compound & symmetry & case & functional & remark & result \\
\hline
ScAuC$_2$ & P4/nmm, tetragonal & - & r2SCAN & - & density of states within about 0.2 eV of the Fermi level 0.332 states/eV per atom \\
Sc3Al2InN6 & P-1 & P-1 order with 43% unlike pairs & WC & doubtful: it includes the strain energy of another functional's geometry & energy relative to the Cm order -1.625 meV/atom \\
alpha-Bi$_2$SeO$_5$ & Aem2, orthorhombic & - & PBE0 & doubtful: the step to a band edge, which was taken from another method's bands, may not hold here & calculated smallest direct gap 4.713 eV \\
Na4Li2MnO4 & P42/nmc & - & PBE+U & - & formation energy -1.71 eV per atom \\